Simulation summary

crystal, system, functional, remark, "log10 of the equilibrium fractional coverage of the molecular (non-dissociated) precursor state at 250 °C, ignoring its reactions"
amorphous Si3N4 with surface densities of 4.3 NH2 and 4.3 NH per nm², "diethyl sulfide adsorbed, at a gas pressure of 10 Pa, in a 1.16 nm² simulation cell", transition-state theory on ωB97M-V//r2SCAN+rVV10, not checked against measurements; one patch of a glass that a learned potential made; the slab has a lower form, -6.1